Calculated properties

Cs2HfBr2Cl3I [No. 42] by HSE06 => hole effective mass (harmonic mean over directions) 0.927 m_e, mixing energy relative to Cs2HfBr5I and Cs2HfCl5I in the I4mm structure 1.067 meV per atom
SnSi2N4 [No. 11] by GFN1-xTB (tight binding) (remark: doubtful: it relaxed to a cell whose proportions differ from the given one's by over 8%) => hole effective mass (harmonic mean over directions) 2.927 m_e, shear modulus (VRH average) 54.20 GPa, Young's modulus (Voigt–Reuss–Hill average) 139.7 GPa, maximum zone-centre phonon frequency ω_max of the modelled cell 924.1 1/cm, νH 0.289, Vickers hardness (empirical model) 8.184 GPa
Cu2CdGeS4 [I-42m] by LDA (remark: doubtful: the gap is so narrow that the bands may be inverted) => hole effective mass (harmonic mean over directions) 0.175 m_e
ordered Ta1.5Nb0.5O5 [No. 6] by r²SCAN (remark: doubtful) => hole effective mass (harmonic mean over directions) 4.668 m_e